Calculated properties

Within r2SCAN with HSE06 band edges, a Cl substitutional on O in Y6SeO12 (space group R-3, no. 148) (site (0.04, 0.18, 0.89), multiplicity 18, Wyckoff letter f) is found to have a (+/−) level relative to the valence band maximum of 2.19 eV and a (+/−) level's depth below the conduction band minimum of 1.73 eV.
Within HSE06, a (101)-oriented surface of CuCr2O4 (copper(II) chromite) (space group I4_1/amd, no. 141) (terminated by Cr over Cu, from the bulk band edges) is found to have an electron affinity (EA) of 1.1 eV.
A Tb substitutional on Ag in Ga2Ag2Te3Se (space group C2, no. 5) (Δμ at the growth limit of lowest defect ΔHf) was studied in r2SCAN+rVV10 with HSE06 band edges (remark: further charges may be stable), where its formation energy E_f of the defect with charge +2 for a Fermi level at the top of the valence band equals 1.47 eV, its formation energy E_f of the defect with charge +1 for a Fermi level at the top of the valence band equals 2.45 eV and its formation energy E_f of the defect with charge 0 for a Fermi level at the top of the valence band equals 3.39 eV.
Within r2SCAN, the (100) surface of Sr3Al2Ge4 (space group C2/m) (ending in half a plane of Sr over SrGe) is found to have a workfunction of 2.4 eV.
Within r2SCAN+rVV10 with HSE06 band edges, Se on the Bi site in BiYSe3 (space group P2_1/m, no. 11) (Δμ at the growth limit of lowest defect ΔHf) is found to have a formation energy E_f of the defect with charge +1 for a Fermi level at the top of the valence band of 0.92 eV, a formation energy E_f of the defect with charge 0 for a Fermi level at the top of the valence band of 1.66 eV, a formation energy E_f of the defect with charge -1 for a Fermi level at the top of the valence band of 2.60 eV, a formation energy E_f of the defect with charge -2 for a Fermi level at the top of the valence band of 4.27 eV and a formation energy E_f of the defect with charge -3 for a Fermi level at the top of the valence band of 4.89 eV.
Within HSE06, a (110)-oriented surface of InNaK2Sb2 (space group Cmce, no. 64) (terminated by K over Sb and In, from the bulk band edges) is found to have an ionization potential of 3.9 eV.
Within RPA+ on r2SCAN's orbitals, interstitial Zr diffusion in Ge (germanium) (charge state +2, unpaired electrons: 2) (remark: r2SCAN's gap at that k-point is only 0.32 eV in one structure, and the RPA is unsure at small gaps) is found to have a migration energy barrier for 3D percolation of 1.68 eV.
Within r2SCAN+rVV10, a (110)-oriented surface of Sr2As (space group I4/mmm, no. 139) (terminated by half a layer of Sr over SrAs) is found to have a surface formation energy of 0.4 J m⁻².
A vacancy of Hf next to a vacancy of O in HfSiO4 (space group I41/amd) was studied in HSE06 (remark: the host may rearrange around v_Hf–v_O(+3); v_Hf–v_O(+3) may not be converged), where its total magnetic moment in charge state +3 equals 1 μ_B.
Within PBE0, a C substitutional on Al next to a Cl substitutional on O in alpha-aluminium oxide (remark: C_Al–Cl_O(-2) can rearrange into a lower defect; C_Al–Cl_O(-2) has rearranged away from the named sites; C_Al–Cl_O(-3) has rearranged away from the named sites; C_Al–Cl_O can rearrange into a lower defect) is found to have a (2−/3−) level relative to the valence band maximum of 6.76 eV.
A random solid solution of Bi2FeAl3O9 (space group Pbam, no. 55) was studied in r2SCAN+U, where its average sphere-integrated spin moment magnitude per Fe atom equals 3.85 μ_B.
Within r2SCAN, a dilute Ga solute in La9Ru4In5 (space group I4/mmm) (remark: it replaces In; with a chemical potential of -0.9 eV for the replaced atom) is found to have a ΔH_sol (elemental solute reference) of -0.96 eV.
Within r2SCAN+rVV10, the (102) surface of LiLaBi2 (space group P4/nmm) (ending in LiLaBi over Bi) is found to have a workfunction of 3.6 eV.
Al2Mg2Te5 (space group P-3m1, no. 164) was studied in r2SCAN+rVV10, where its electron affinity of the monolayer equals 3.33 eV, its layer thickness d (between outermost atomic centres) equals 13.89 angstrom, its relaxation strain of the exfoliated layer equals 0.0 %, its center-to-center distance between adjacent layers in the bulk equals 17.47 angstrom and its minimum interatomic separation between neighbouring layers equals 4.32 angstrom.
Within r2SCAN+rVV10, the (110) surface of Ag2Ga2Te3S (space group C2) (ending in S over Ga, from the bulk band edges) is found to have an electron affinity (EA) of 4.5 eV.
The (010) surface of AgCoF6 (space group P-1) (ending in F over F and F) was studied in r2SCAN+U+rVV10, where its direction-averaged surface stress (tensile positive) equals 0.1 N/m.